Computed values

formula; space group; functional; result
Ge2 Pd1 Sr8; C2/m; DFT-r2SCAN; "average QTAIM charge of Sr 1.03 e; average QTAIM charge of Pd -3.07 e; average QTAIM charge of Ge -2.57 e"
ZrP2S6; P42/m; DFT-r2SCAN; "average QTAIM charge of Zr 2.18 e; average QTAIM charge of P 1.40 e; average QTAIM charge of S -0.83 e"
Bi1 K1 O3; Pn-3; DFT-r2SCAN; "average QTAIM charge of K 0.87 e; average QTAIM charge of Bi 2.58 e; average QTAIM charge of O -1.15 e"
B4 Mn3 Mo1 W2; Amm2; DFT-r2SCAN; "average QTAIM charge of W 0.77 e; average QTAIM charge of Mo 0.74 e; average QTAIM charge of Mn 0.50 e; average QTAIM charge of B -0.95 e"
C₈H₆EuNO₈; P-1; r2SCAN+rVV10; "average QTAIM charge of N -0.74 e; average QTAIM charge of H 0.32 e; average QTAIM charge of Eu 2.22 e; average QTAIM charge of C 0.77 e; average QTAIM charge of O -1.19 e"
A15 V₃Sb; Pm-3n; DFT-r2SCAN; "average QTAIM charge of V 0.45 e; average QTAIM charge of Sb -1.36 e"
Al3 Fe1 Sc3 Sn2; P-62m; DFT-r2SCAN; "average QTAIM charge of Sc 1.48 e; average QTAIM charge of Fe -2.84 e; average QTAIM charge of Al 0.88 e; average QTAIM charge of Sn -2.12 e"
B1 Ir1 Ni1; Fdd2; DFT-r2SCAN; "average QTAIM charge of Ni 0.26 e; average QTAIM charge of Ir -0.44 e; average QTAIM charge of B 0.18 e"
Cl6 Cs1 Mo1; R3m; r2SCAN+U+rVV10; "average QTAIM charge of Cs 0.89 e; average QTAIM charge of Mo 2.18 e; average QTAIM charge of Cl -0.51 e"
YPt7; Fm-3m; DFT-r2SCAN; "average QTAIM charge of Y 1.79 e; average QTAIM charge of Pt -0.26 e"
C₂₀H₁₄S₂; P-1; r2SCAN+rVV10; "average QTAIM charge of C -0.06 e; average QTAIM charge of H 0.06 e; average QTAIM charge of S 0.17 e"
As1 Ba1 S3; P2₁/c; r2SCAN+rVV10; "average QTAIM charge of Ba 1.54 e; average QTAIM charge of As 0.92 e; average QTAIM charge of S -0.82 e"
Zr2CoPTe; P63/mmc; DFT-r2SCAN; "average QTAIM charge of Zr 1.59 e; average QTAIM charge of Co -0.65 e; average QTAIM charge of P -1.34 e; average QTAIM charge of Te -1.19 e"
C₂₀H₂₂CuO₄; P-1; r2SCAN+rVV10; "average QTAIM charge of Cu 1.20 e; average QTAIM charge of H 0.03 e; average QTAIM charge of C 0.14 e; average QTAIM charge of O -1.17 e"
Ge3 Ir4 La2 Nb1; P-4m2; DFT-r2SCAN; "average QTAIM charge of La 1.59 e; average QTAIM charge of Nb 1.19 e; average QTAIM charge of Ir -1.21 e; average QTAIM charge of Ge 0.15 e"
Au1 La5 S4; C2/m; r2SCAN+rVV10; "average QTAIM charge of La 1.59 e; average QTAIM charge of Au -1.74 e; average QTAIM charge of S -1.55 e"
I7 Rb4 Te1; C2/m; r2SCAN+rVV10; "average QTAIM charge of Rb 0.84 e; average QTAIM charge of Te 0.24 e; average QTAIM charge of I -0.51 e"
Sn3TeSe8; R-3m; r2SCAN+rVV10; "average QTAIM charge of Sn 1.36 e; average QTAIM charge of Te 0.91 e; average QTAIM charge of Se -0.63 e"
ordered K₀.₅Na₀.₅CeBr₄; P2/m; r2SCAN+U; "average QTAIM charge of K 0.85 e; average QTAIM charge of Na 0.89 e; average QTAIM charge of Ce 2.01 e; average QTAIM charge of Br -0.72 e"
Ag1 Cl6 Fe1 Rb2; Fm-3m; r2SCAN+U+rVV10; "average QTAIM charge of Rb 0.89 e; average QTAIM charge of Ag 0.69 e; average QTAIM charge of Fe 1.65 e; average QTAIM charge of Cl -0.68 e"
C₁₂H₂₄CaCl₂N₆O₇; C2; r2SCAN+rVV10; "average QTAIM charge of Ca 1.67 e; average QTAIM charge of C 0.67 e; average QTAIM charge of O -1.28 e; average QTAIM charge of N -1.27 e; average QTAIM charge of H 0.35 e; average QTAIM charge of Cl -0.76 e"
As1 Au1 S4 Tl2; P2₁/m; r2SCAN+rVV10; "average QTAIM charge of Tl 0.66 e; average QTAIM charge of Au 0.11 e; average QTAIM charge of As 1.14 e; average QTAIM charge of S -0.64 e"
La2 Ni1 S5 Ti1; Cmc2₁; DFT-r2SCAN; "average QTAIM charge of La 1.87 e; average QTAIM charge of Ni 0.36 e; average QTAIM charge of Ti 1.70 e; average QTAIM charge of S -1.16 e"
Ga1 Sr1 Zn2; Amm2; DFT-r2SCAN; "average QTAIM charge of Sr 1.34 e; average QTAIM charge of Zn -0.40 e; average QTAIM charge of Ga -0.54 e"